First-principles data

Q: What does r²SCAN+rVV10 give for In7AlSe20 (Cm)?
A: The formation energy is -0.46 eV per atom.

Q: What does r²SCAN+rVV10 give for chalcopyrite ZnGeAs₂ (I4̄2d)?
A: The share of the equilibrium shape on {001} is 0.4 %.